{"compound": "monoclinic HfO2", "space_group": "P21/c", "system": "+2% biaxial strain in the (001) plane", "method": "PBE", "effective mass of electrons [mₑ]": 1.48}
{"compound": "ordered In0.25Ga0.75As0.5Sb0.5", "space_group": "No. 35", "method": "SevenNet-0 (machine-learned potential)", "shear modulus (VRH average) [GPa]": 17.03, "Hill-averaged Young's modulus [GPa]": 45.20, "Poisson's ratio (Voigt–Reuss–Hill average)": 0.327, "empirically estimated Vickers hardness [GPa]": 2.571, "longitudinal sound speed in the polycrystalline material [km s⁻¹]": 3.549, "isotropic aggregate VS [km s⁻¹]": 1.799}
{"compound": "PbCdSSe", "space_group": "No. 156", "method": "HSE06@PBE", "remark": "doubtful: the gap is so narrow that the bands may be crossed or inverted", "computed Eg^dir [eV]": 0.273}
{"compound": "LiAuTa2O6", "space_group": "No. 146", "method": "PBE", "E_form [eV atom⁻¹]": -2.19}